DFT results

## SrCaHg4Bi4 (P2/m, No. 10)
DFT (PBEsol) results
energy of formation: -0.39 eV/atom

## TiCuAl (P3m1, No. 156)
MACE-MPA-0 (machine-learned potential) results
energy of formation: -0.06 eV/atom

## HfTaZrN3 (P3m1)
DFT (PBE) results
energy of formation: -1.47 eV/atom

## La2TiVO6 (P4/mmm, No. 123)
DFT (PBE) results
energy of formation: -3.06 eV/atom

## MgGa2S2Se2 (C2, No. 5)
DFT (PBEsol) results
energy of formation: -0.84 eV/atom

## InGaAs2 (P4/mmm, No. 123)
SevenNet-0 (machine-learned potential) results
energy of formation: 0.10 eV/atom

## LiAlTe2 (R3m, No. 160)
MACE-MPA-0 (machine-learned potential) results
energy of formation: -0.64 eV/atom

## InGaAlN3 (P3m1, No. 156)
PBEsol+D3(BJ) results
remark: doubtful: it includes the strain energy of another functional's geometry
energy of formation: -0.68 eV/atom

## KScZr2O6 (Amm2, No. 38)
DFT (PBEsol) results
energy of formation: -3.10 eV/atom

## LiBeBi (P4/nmm)
DFT (PBE) results
energy of formation: -0.04 eV/atom

## PtSn4 (Ccce, No. 68)
DFT (PBEsol) results
energy of formation: -0.33 eV/atom

## BaSr2MgSn2O8 (P-3m1)
DFT (PBE) results
energy of formation: -2.20 eV/atom